{"compound": "reaction Ru(tmm)(CO)3* → Ru(CO)3* + tmm* on Ru(10-15) precovered with 2.4 tmm per nm²", "system": "1.69 nm² cell, tmm: trimethylenemethane", "method": "RPBE//rev-vdW-DF2", "remark": "a ligand is bound by another atom than usual; the barrier may be far too high, as the path may not begin at the reactant's lowest pose; the reactant is unbound in this method, so this means little", "activation barrier from the adsorbed reactant [eV]": 0.65}
{"compound": "reaction Ir(C2H4)2(Cp)* → Ir(C2H4)2* + (Cp)* on Ir(211) precovered with 5.5 H per nm²", "system": "slab cell with a surface area of 1.82 nm²", "method": "r²SCAN+rVV10//rev-vdW-DF2", "remark": "the same calculation in rev-vdW-DF2 missed its lab check on clean surfaces' barriers; an adsorbate's ring lies on the surface, and has nearly left its metal; the barrier may be far too high, as the path may not begin at the reactant's lowest pose", "activation barrier from the adsorbed reactant [eV]": 1.40}
{"compound": "reaction Ni(iPr-amd)2* → Ni(CH3CH(CH3)NC(CH3)NC(CH3)CH3)(iPr-amd)* + H* on Al/Ni-terminated NiAl(110) precovered with 12.2 Al per nm²", "system": "1.64 nm² cell, iPr-amd: N,N'-diisopropylacetamidinate", "method": "optB88-vdW//rev-vdW-DF2", "remark": "the same calculation in rev-vdW-DF2 missed its lab check on clean surfaces' barriers; the surface itself rearranges", "activation barrier from the adsorbed reactant [eV]": 0.88, "energy of the transition state relative to the gas-phase reactant [eV]": -2.98}
{"compound": "the reaction MoCl4* → MoCl3* + Cl* on Mo(110) precovered with 14.3 Al per nm²", "system": "1.12 nm² cell", "method": "r²SCAN+rVV10//rev-vdW-DF2", "remark": "the same calculation in rev-vdW-DF2 missed its lab check on clean surfaces' barriers; it may split as it lands; further bonds break past the saddle", "activation barrier from the adsorbed reactant [eV]": 0.57}